| formula | space group | system | functional | remark | mh* (harmonic average over directions) [m_0] |
|---|---|---|---|---|---|
| Zn2As2O7 | P-1 | - | DFT-PBEsol | - | 2.614 |
| Cs2HgK2Sb2 | R-3m, rhombohedral | - | r2SCAN+SOC | doubtful | 1.405 |
| ordered Hf1.75Ti1.25N4 | Pm, monoclinic | - | DFT (LDA) | - | 0.754 |
| Pb3S2Se | P21/m, monoclinic | - | WC | - | 0.120 |
| SnGeO3 | P21/c | sheet, 2 layers | DFT-r2SCAN | - | 1.083 |
| Ag2SSe2Sn | Cmc21, orthorhombic | - | DFT-r2SCAN | doubtful: the gap is so narrow that the bands may be inverted | 1.205 |
| BiO6ScSr2 | R-3, rhombohedral | - | DFT-HSE06 | doubtful | 1.145 |
| HI2Rb | I4/mcm, tetragonal | - | r2SCAN-L | doubtful | 0.932 |